Calculated properties

With PW91, we obtain for K4AgCl5 (Immm) (remark: doubtful) a hole mass (harmonic mean over directions) of 3.784 m_e.